Calculated properties

Si(111), H-capped at every top Si atom, with Cl in place of 2.6 H per nm², periodic surface cell, 1.15 nm² in area
functional: r²SCAN+rVV10
remark: from a provisional projection
mean Cl-Si ICOHP (added Cl bonded to 1 Si): -6.81 eV
mean Cl-Si bond order ICOBI (added Cl bonded to 1 Si): 0.86